- Si: the Si(001) surface with 3 N and 2 H added, structure cfb167: PBEsol ΔE vs. initial structure -0.94 eV